We ran rev-vdW-DF2//r2SCAN+rVV10 on the reaction [C2H3O2]* + MoOCl4 → Cl* + [C2H3O2]MoOCl3 at a full inhibitor layer of acetic acid (bound by AcOH + OH* → C2H3O2* + H2O; 3.4 per nm²), less one molecule per cell, on amorphous SiO2 with 4.1 OH/nm² (surface cell area 1.45 nm²) (remark: not checked against measurements; one patch of a glass that a learned potential made; the slab has a lower form) and found that its E(adsorbed products) − E(separated reactants) is -0.59 eV and its reaction energy including product desorption, relative to the separated reactants is 0.13 eV.
We ran DFT (r2SCAN) on an O atom (bonded to 4 In; to 3 In without the defect; 2.52 Å from the defect) at interstitial H (charge -1; as H on metal; nearest metals In at 1.9 Å, In at 1.9 Å, In at 2.1 Å, In at 3.0 Å and In at 3.2 Å) in amorphous In-Zn oxide (In:Zn = 5:1) (remark: not checked against measurements; a learned potential made the glass; usually not the lowest form at this charge; without the cell's charged background, about 0.2 eV higher per unit of positive charge; with the core hole its sign may differ) and found that its ΔE_B(O 1s, initial state) with respect to the pristine-film O average is -0.25 eV and its O 1s BE shift (initial state only, same atom, defective minus pristine) is -0.26 eV.
We ran DFT (r2SCAN) on the [1-100] symmetric tilt grain boundary with boundary plane (1 1 -2 10) in hcp Ru (remark: this method missed its lab check) and found that its grain-boundary energy γ_GB is 2.093 J m⁻² and its excess volume per unit area is 0.27 Å.
When Ti on Ga's site in alpha-Ga2O3 (space group R-3c) (in the growth that favours it most, with chemical potentials relative to the elements of -3.44 eV for Ti and -0.17 eV for Ga) is calculated with r2SCAN with HSE06 band edges (remark: not checked against measurements), the formation energy E_f of the defect with charge +1 for a Fermi level at the top of the valence band is -3.21 eV and the midgap formation energy is -0.89 eV.
When gaseous Y(OEt)3 is calculated with PBE0-D3(BJ), the Y-O internuclear separation (center-ligand) is 2.026 Å, the intrinsic atomic orbital charge on the central Y is 1.43 e and the QTAIM atomic charge q(Y) at the central atom is 2.24 e.
We ran ωB97M-V//ωB97X-D3(BJ) on the gas-phase protolysis Rh(acac)(cod) + HI → Rh(cod)I + Hacac (Hacac: acetylacetone (enol), acac: acetylacetonate, cod: 1,5-cyclooctadiene) (remark: this method missed its lab check on activation energies; the saddle lies below the separated products) and found that its ΔH‡(298 K) relative to separated reactants on the singlet surface is 3.5 kJ/mol.
When the neutral hydrolysis of the B–O bond of the borosilicate glass model cluster BF2–OSi(OH)3 in water (associative reaction in pure water with 3 more waters included explicitly) is calculated with LC-ωPBE-D3(BJ)/SMD//B3LYP-D4 (remark: this method missed its lab check), the free energy of the pre-reaction complex with respect to the isolated reactants at 25 °C is 8.4 kJ/mol, the relative Gibbs energy of intermediate 1 (adduct, 25 °C, separated reactants = 0) is -39.5 kJ/mol, the TS2 free energy vs. free reactants (3 H transfers, 25 °C) is -18.3 kJ/mol, the Gibbs free energy of the second intermediate (adduct) relative to the separated reactants at 25 °C is -17.8 kJ/mol, the relative Gibbs energy of TS3 (B-O scission, 25 °C, separated reactants = 0) is 11.7 kJ/mol and the product-complex free energy at 25 °C, referenced to the free reactants is -24.9 kJ/mol.
When the gas-phase dissociative electron attachment e⁻ + YCl2(OiPr) → YCl(OiPr)⁻ + Cl is calculated with B2GP-PLYP-D3(BJ)//ωB97X-D3(BJ) (remark: not checked against measurements), the 0 K thermochemical threshold energy is 4.16 eV.
When a shorted capacitor of polar (Pca21) Hf0.5Zr0.5O2 (001) between Mo(110) electrodes (8 cation planes thick, ordered alloy, bcc Mo strained to fit the film, abrupt single-domain model, polarization counted from cubic fluorite, with 1/2 O added and 1/2 H added for each outermost cation at its top interface, polarized away from the top interface, at the interface that the polarization points away from) is calculated with r2SCAN+rVV10 (remark: not checked against measurements), the N_contacts/A for H(film)–Mo(electrode) is 6.3 per nm², the minimum distance between H in the film and Mo in the electrode is 1.78 Å, the average H–Mo contact length (H in the film, Mo in the electrode) is 1.87 Å, the N_contacts/A for O(film)–Mo(electrode) is 25.2 per nm², the minimum distance between O in the film and Mo in the electrode is 2.04 Å and the average O–Mo contact length (O in the film, Mo in the electrode) is 2.15 Å.
We ran DD-PBE0 on substitutional N on the O site in amorphous In-Zn-O (In:Zn = 2:1) (relative to half a molecule each of N2 and O2, electron chemical potential at the CBM, O site originally bonded to In at 2.04, 2.05 and 2.11 Å) (remark: a learned potential made the glass; not checked against measurements, and a related check on crystals missed; one site in one model) and found that its formation energy at charge -1 is 4.02 eV.
When the reaction C4H9S* → C4H8 + SH* at a full inhibitor layer of butanethiol (bound by BuSH → C4H9S* + ½ H2; 6.1 per nm²) on clean Co(0001) surface (surface cell area 1.47 nm²) is calculated with transition-state theory on optB88-vdW//r2SCAN+rVV10 (remark: r2SCAN+rVV10 missed its lab check on layers' densities and losses; a higher saddle may lie on the way; with estimated vibrations), the log10(r_net / s⁻¹) per site at 150 °C, competing reactions neglected is -10.7, the log10(r_net / s⁻¹) per site at 250 °C, competing reactions neglected is -6.1, the log10(r_net / s⁻¹) per site at 350 °C, competing reactions neglected is -3.0 and the log10(r_net / s⁻¹) per site at 450 °C, competing reactions neglected is -0.8.
We ran LAK on r2SCAN geometries on an H atom (neighbours In at 1.79 Å (which has 4 O), In at 2.13 Å (5 O); nearest O at 2.63 and 2.78 Å) at an O vacancy holding two H (charge 0; as two H on metals; the missing O was bonded to 2 In, 1 Ga and 1 Zn; nearest metals In at 2.0 Å, Ga at 2.3 Å, In at 2.5 Å, Zn at 2.5 Å and Zn at 3.4 Å) in low-density a-InGaZnO4 (ρ = 4.75 g/cm³) (remark: such values missed their lab check, which had only other elements; a learned potential made the glass) and found that its ²H quadrupole coupling constant C_Q is 0.060 MHz and its EFG tensor asymmetry is 0.25.
When an isolated pair of neutral In and Sb atoms (lowest electronic state found, relative to the separate atoms) is calculated with scalar-relativistic CCSD(T) (remark: not checked against measurements), the E_int at R = 1 Å is 290.6 eV, the E_int at R = 1.1 Å is 184.0 eV, the E_int at R = 1.2 Å is 117.1 eV, the E_int at R = 1.3 Å is 75.25 eV, the E_int at R = 1.4 Å is 48.77 eV and the E_int at R = 1.5 Å is 31.76 eV.
When polar orthorhombic (Pca21) HfO2 with La on 6.25% of the cation sites and Nb on 6.25% of the cation sites ((001) film at -2% biaxial strain, one quasi-random Hf28La2Nb2O64 cell) is calculated with r2SCAN+rVV10, the effective coordination of La atoms is 6.8, the mean bond length around La is 2.347 Å, the effective coordination of Hf atoms is 6.7, the mean bond length around Hf is 2.118 Å, the effective coordination of Nb atoms is 6.5 and the mean bond length around Nb is 2.035 Å.
We ran r2SCAN+rVV10//rev-vdW-DF2 on the reaction Cu(dmap)* + H* → Cu* + Hdmap* on Al-terminated θ-CuAl2(001) (Hdmap: 1-dimethylamino-2-propanol, dmap: 1-dimethylamino-2-propoxide) (remark: this method puts whole depositions too far uphill; the surface itself rearranges) and found that its energy change of the surface reaction, each species adsorbed on its own is 1.19 eV.
When the gas-phase dissociative electron attachment e⁻ + APTES → CH3CH2OSi(OCH2CH3)CH2CH2CH2NH2 + OEt⁻ (parent molecule: (3-aminopropyl)triethoxysilane) is calculated with r2SCAN-D4//ωB97X-D3(BJ) (remark: not checked against measurements), the 0 K thermochemical threshold energy is 3.25 eV.
We ran harmonic transition-state theory on rev-vdW-DF2 on the bond-breaking step that turns adsorbed Al(C2H5)Cl2 into adsorbed Al(C2H5)Cl plus chlorine adatom on Al/Co-terminated CoAl(110) (remark: this method missed its lab check on barriers; the saddle is mainly another motion than the bond's breaking) and found that its lg(k_fwd/s⁻¹) at 200 °C is 12.3, its lg(k_fwd/s⁻¹) at 300 °C is 12.3, its lg(k_fwd/s⁻¹) at 400 °C is 12.3, its 300 °C reverse rate constant per site at unit coverages, log10(k/s⁻¹) is 8.7 and its log₁₀ of the surface reaction probability per collision from the gas phase at 300 °C is 0.0.
When an O atom (bonded to 1 In, 1 Ga and 1 Zn; 2.50 Å from the defect) at interstitial H (charge +1; as a hydroxyl; nearest metals Zn at 2.2 Å, Ga at 2.5 Å, In at 2.6 Å, In at 2.9 Å and In at 2.9 Å) in amorphous indium gallium zinc oxide with an atomic ratio of In:Ga:Zn = 3:1:2 is calculated with DFT (r2SCAN) (remark: such values missed their lab check; a learned potential made the glass), the ¹⁷O quadrupolar coupling constant C_Q is 5.12 MHz and the EFG tensor asymmetry is 0.61.
We ran PBEsol on r2SCAN+rVV10 geometries on anatase-phase TiO2 with 1 Ti replaced by Mg and 2 O replaced by F in a cell of 16 formula units (most stable configuration found, fully relaxed cell, C2 symmetry, ideal anatase axes with a ≤ b) (remark: not checked against measurements) and found that its a-axis Born effective charge averaged over the Mg atoms is 2.29 e, its mean Mg BEC along b is 2.29 e, its mean cc component of the Born effective charge tensor of Mg is 2.60 e, its a-axis Born effective charge averaged over the Ti atoms is 6.34 e, its mean Ti BEC along b is 6.34 e and its mean cc component of the Born effective charge tensor of Ti is 5.45 e.
We ran PBE0-D3(BJ)//ωB97X-D3(BJ) on the gas-phase ion-pair formation e⁻ + BH(OH)2 → BH(OH)⁺ + OH⁻ + e⁻ (remark: not checked against measurements) and found that its 0 K thermochemical threshold energy is 11.71 eV.
When subsurface C migration toward the (100) surface of Rh (1.7 at./nm² of C, subsurface-to-surface migration between the most stable sites, starting depth up to 2.15 Å) is calculated with r2SCAN+rVV10 + harmonic transition-state theory on rescaled rev-vdW-DF2 geometries and vibrations, the log₁₀(k/s⁻¹) at 200 °C is 8.0, the log₁₀(k/s⁻¹) at 300 °C is 8.9 and the log₁₀(k/s⁻¹) at 400 °C is 9.5.
When Si substituting for Ga in GaSb-I (1E20 defects/cc, defect charge +1, free-carrier scattering off) is calculated with r2SCAN + T-matrix and Boltzmann transport (remark: this method missed its lab check on dopants that give free carriers; the defect's scattering is probably a little low), the average phonon-defect scattering rate at 0.5 THz is 0.010 ns⁻¹, the average phonon-defect scattering rate at 1 THz is 0.22 ns⁻¹, the average phonon-defect scattering rate at 1.5 THz is 5.4 ns⁻¹, the average phonon-defect scattering rate at 2 THz is 28 ns⁻¹ and the average phonon-defect scattering rate at 3 THz is 0.53 ns⁻¹.
We ran LAK ΔSCF on r2SCAN geometries on an O atom (neighbours In at 2.11 Å (which has 5 O), In at 2.14 Å (6 O), In at 2.14 Å (6 O), In at 2.27 Å (5 O)) in non-crystalline In-Zn oxide of metal composition In:Zn = 1:2 (pristine structure from quench run 2) (remark: not checked against measurements; a learned potential made the glass) and found that its O 1s core-level binding energy shift relative to the O average in the defect-free film is 0.16 eV.
We ran scalar-relativistic MP2 on an isolated neutral V–Hg atom pair (lowest potential curve found, separated-atom asymptote set to zero) (remark: not checked against measurements) and found that its E_int at R = 1.6 Å is 15.28 eV, its E_int at R = 1.8 Å is 6.950 eV, its E_int at R = 2 Å is 2.957 eV, its E_int at R = 2.2 Å is 1.050 eV, its E_int at R = 2.4 Å is 0.182 eV and its E_int at R = 2.6 Å is -0.146 eV.